DFT results

According to r²SCAN, Sn$_4$Cu$_3$Au [P$\bar{3}$m1, no. 164] (remark: doubtful: it includes the strain energy of another functional's geometry) has a mixing energy relative to SnCu and SnAu in the P63/mmc structure of -9.558 meV/atom.
At the PBEsol level, Sn$_2$CuAu [P$\bar{3}$m1, no. 164] (remark: doubtful: it includes the strain energy of another functional's geometry) shows a mixing energy relative to SnCu and SnAu in the P63/mmc structure of -14.58 meV/atom.